At the AM05 level, the (100) surface of Hg<sub>4</sub>CdSe<sub>5</sub> [I-4m2] (4.4 Å thick) shows an ionization potential of 5.54 eV. According to LDA, the (100) surface of GaAlN2 [Pmn21] (4.8 Å film) has an ionization potential of 5.75 eV. According to PBEsol, the (110) surface of gallium arsenide (4.1 Å thick) has an ionization potential of 5.19 eV. Experimentally, it has an ionisation energy of 5.56 eV (single crystal, (110) face, cleaved surface, photoelectric yield). At the HSE06 level, a freestanding sheet of Ge<sub>4</sub>H (Br-terminated in place of the outermost H) shows an ionization potential of 5.83 eV. According to HSE06, the (100) surface of orthorhombic perovskite strontium zirconate [Pnma] (8.8 Å thick) has an ionization potential of 6.78 eV. According to r²SCAN, the (11-20) surface of W<sub>2</sub>CO [P3m1] (7.3 Å thick) has an ionization potential of 4.51 eV. At the r²SCAN level, the (110) surface of germanium (H-capped slab of thickness 18.3 Å) shows an ionization potential of 4.34 eV. At the r2SCAN+D3(BJ) level, a freestanding sheet of arsenic trisulfide [P-1] (N = 2 layers) shows an ionization potential of 5.77 eV. At the PBEsol level, a film with its surfaces parallel to the (010) planes of GaInN<sub>2</sub> (thickness t ≈ 12 Å (ordered-cell indices), Sc substitution at the outermost In sites) shows an ionization potential of 3.53 eV. At the PBEsol level, the (10-10) surface of LiCaP [P-62m] (18.0 Å film) shows an ionization potential of 2.88 eV. At the LDA level, the (010) surface of TaAgK<sub>2</sub>S<sub>4</sub> [Fddd] (16.9 Å thick) shows an ionization potential of 5.15 eV. At the PBE+D3(BJ) level, a freestanding sheet of BiSbSeTe<sub>2</sub> [C2/m] (N = 2 layers) shows an ionization potential of 4.89 eV. At the r²SCAN level, the (11-20) surface of rhombohedral bismuth [R-3m] (6.9 Å thick) shows an ionization potential of 4.61 eV. According to PBEsol, the (110) surface of chalcopyrite BeSnAs2 [I-42d] (15.8 Å film) has an ionization potential of 4.88 eV. According to HSEsol, the (010) surface of SiGe [Cm] (H-capped slab of thickness 4.0 Å) has an ionization potential of 5.54 eV. According to PBE, the (010) surface of SnGe4Se2Te3 [Cm] (4.1 Å film) has an ionization potential of 4.57 eV. According to HSE06@PBE, a sheet of Sb4SeTe5 [C2/m] (1 layer) has an ionization potential of 5.06 eV. At the PBEsol level, a film with its surfaces parallel to the (11-20) planes of strontium nitride fluoride (t<sub>film</sub> ≈ 8 Å, surface ∥ parent {110}_cubic) shows an ionization potential of 2.44 eV. At the WC level, the (11-20) surface of ZnHgTe<sub>2</sub> [R3m] (11.1 Å thick) shows an ionization potential of 5.02 eV. At the r²SCAN level, the (11-20) surface of HfSiC2 [R3m] (6.6 Å film) shows an ionization potential of 3.85 eV. At the PBE+D3(BJ) level, the (100) surface of GeSiO<sub>4</sub> [Pmn2<sub>1</sub>] (5.6 Å thick) shows an ionization potential of 8.11 eV. At the WC level, a sheet of MoS2 shows an ionization potential of 5.96 eV. According to HSE06@PBE, the (010) surface of Ge<sub>5</sub>STe<sub>4</sub> [Cm] (8.1 Å thick) has an ionization potential of 4.77 eV. At the revPBE level, the (0001) surface of rh-indium oxide (4.9 Å thick) shows an ionization potential of 5.62 eV. In experiments on In2O3 (Ia-3), the ionisation energy is 8.15 eV. According to PBE, the (11-20) surface of CuPt-ordered GaInSb<sub>2</sub> (9.1 Å thick) has an ionization potential of 4.57 eV. At the PBEsol level, a freestanding sheet of SmSI-type hafnium nitride chloride (N = 2 layers) shows an ionization potential of 6.59 eV. According to LDA, a freestanding sheet of Ga<sub>2</sub>TeSe (remark: doubtful) has an ionization potential of 5.45 eV. At the HSE06@PBE level, the (100) surface of alpha-LiSiNO (10.4 Å thick) shows an ionization potential of 7.02 eV. According to HSE06, the (100) surface of BiBaO<sub>2</sub>Cl [Cmcm] (8.7 Å thick) has an ionization potential of 5.28 eV. According to r²SCAN, the (110) surface of cubic BAs [F-43m] (11.8 Å film) has an ionization potential of 5.32 eV. According to LDA, a film with its surfaces parallel to the (001) planes of zirconia (ca. 14 Å thick, outermost oxygen exchanged for selenium) has an ionization potential of 6.44 eV. According to PBE, the (110) surface of Si2N2O [Cmc21] (9.4 Å film) has an ionization potential of 6.67 eV.